1. Br2 Cl4 Pt1 Tl2(101) (No. 139), 11.4-Å-thick slab: HISS VBM depth below vacuum 7.8 eV
2. L10 AuCu, substitutional molybdenum impurity at the copper site, substitution level 1/16: HSE06 average DOS within approximately ±0.4 eV of the Fermi level 0.303 states/eV per atom
3. La3Pt2NiIn3 (P31m): PBEsol average DOS within approximately ±0.4 eV of the Fermi level 0.666 states/eV per atom
4. M'-YTaO4 (No. 13), substitutional antimony impurity at the tantalum site, substitution level 1/4: WC (remark: doubtful: it includes the strain energy of another functional's geometry) substitutional energy 6.5 eV
5. Ag1 Cu3 Li4 O8 Sr4 (No. 6): PBEsol mixing enthalpy with respect to P-4m2 SrLiCuO2 and P-4m2 SrLiAgO2 -8.303 meV atom⁻¹, harmonic mean of the directional hole effective masses 1.000 mₑ
6. C4 Si1 Ta2 Ti1(11-20) (No. 156), 4.9-Å-thick slab: HSE06 theoretical min. direct gap 0.767 eV
7. TaNi2Al3 (P4/mmm), (110) surface, 4.0 Å film: PBEsol (remark: doubtful) average DOS within approximately ±0.2 eV of the Fermi level 0.569 states/eV per atom
8. Ag1 Li1 O4 Sr2 (No. 123), neutral vacant lithium site, 32-atom host supercell: PBE0 theoretical maximum bandgap in the neighbourhood of the Fermi energy 2.009 eV, theoretical HOMO-LUMO energy gap ΔE_HL 0.761 eV, M_tot per cell 1 Bohr magnetons, maximum site-projected spin moment 0.170 Bohr magnetons
9. Fe1 P1 Se1(001) (No. 14), 10.6-Å-thick slab: PBEsol electron affinity 5.1 eV
10. Heusler TiCu2Al(110), 4.2-Å-thick slab: HISS (remark: doubtful: it includes the strain energy of another functional's geometry) surface energy γ 1.9 J/m²
11. Au1 Ba2 Cu1(110) (No. 225), 5.5-Å-thick slab: r2SCAN work function φ 2.1 eV
12. B1 C4 Cu1 N4 (No. 215), substitutional nickel impurity at the copper site, substitution level 1/4: r2SCAN M_tot per cell 0.998 Bohr magnetons, maximum site-projected spin moment 1.012 Bohr magnetons
13. Mn2 Si1 W1 (No. 123), neutral vacant silicon site, 32-atom supercell, elemental reference states: r2SCAN+rVV10 defect formation energy 4.2 eV
14. alpha-UH2O4, substitutional plutonium impurity at the uranium site, substitution level 1/8: DD-RSH-CAM theoretical HOMO-LUMO energy gap ΔE_HL 5.189 eV, M_tot per cell 2 Bohr magnetons, maximum site-projected spin moment 1.790 Bohr magnetons
15. Cu4 Pd4 Pt1(110) (No. 139), 11.4-Å-thick slab: HSEsol theoretical VBM–CBM gap 0.0 eV
16. Pt5PdGe2Si (Amm2), (010) surface, 5.7 Å film: HSE06 (remark: doubtful: it includes the strain energy of another functional's geometry) surface energy γ 1.5 J/m²
17. Bi1 O8 Si1 Sr1 V1 (No. 143): PBEsol highest Γ-point phonon frequency of the simulation cell 953.8 cm⁻¹
18. S6 Sn1 Ti1 Zr1 (No. 156), substitutional scandium impurity at the titanium site, substitution level 1/4: r2SCAN+D3(BJ) (remark: doubtful) M_tot per cell 1 Bohr magnetons
19. In2 S1 Se2, atomically thin sheet: LDA VBM depth below vacuum 6.3 eV
20. BaTiO3 (C2221), Sc substituting for Ti (site 2 of 2), 1 in 6: vdW-DF-C09 (remark: doubtful: it includes the strain energy of another functional's geometry) substitutional energy 1.9 eV
21. Al7 As6 In1 P2 (No. 6), substitutional cadmium impurity at the aluminum site (site 6 of 7), substitution level 1/14: HSE06 (remark: doubtful: it includes the strain energy of another functional's geometry) substitutional energy 2.0 eV
22. Ta1 W4 Zr1 (No. 186): r2SCAN volume per atom 18 Å3/atom
23. Ni1 O8 Re2 (No. 164), substitutional technetium impurity at the rhenium site, substitution level 1/6: HSE06 theoretical maximum bandgap in the neighbourhood of the Fermi energy 4.317 eV, theoretical HOMO-LUMO energy gap ΔE_HL 4.317 eV, M_tot per cell 6 Bohr magnetons, maximum site-projected spin moment 1.761 Bohr magnetons
24. Ba3 Cu2 Ir8 Sb6 Sr1 (No. 42): PET-OMat-S (machine-learned potential) enthalpy of formation -0.3 eV per atom
25. Ga2 Rh1 Sc4 Zn1 (No. 166), neutral gallium on the rhodium site, 32-atom host supercell: r2SCAN+SOC average DOS within approximately ±0.4 eV of the Fermi level 0.485 states/eV per atom
26. I10 Ru1 Y6 (No. 2), neutral ruthenium on the iodine site (site 2 of 5), 34-atom supercell, elemental reference states: PET-OMat-S (machine-learned potential) defect formation energy 4.2 eV
27. La2 O4 Zn1 (No. 12): r2SCAN+D4 enthalpy of formation -3.1 eV per atom
28. Hf1 In1 Zr6 (No. 187), substitutional tantalum impurity at the zirconium site (site 1 of 2), dopant: Ta, 5.56%: revTPSS average DOS within approximately ±0.4 eV of the Fermi level 1.020 states/eV per atom
29. Al1 C2 Mo1 Ti2 (No. 186), substitutional indium impurity at the aluminum site, substitution level 1/8: r2SCAN unit-cell parameter a 3.047 Å, lattice parameter c 18.59 Å, mean dopant-site bond length (CN = 12) 2.969 Å, relative change in volume per atom 0.846 %
30. Cr2 Sc1 Te4(010) (No. 12), 9.9-Å-thick slab: HSE12s (remark: doubtful: it includes the strain energy of another functional's geometry) surface energy γ 0.5 J/m²
31. Mg1 Te2 Zn1(100) (No. 62), 11.2-Å-thick slab: HSE06 VBM depth below vacuum 6.0 eV
32. InTaO4 (I41md), neutral O vacancy (next to 2 In and 1 Ta), 24-atom cell: MVS optical transition energy (median) 7.139 eV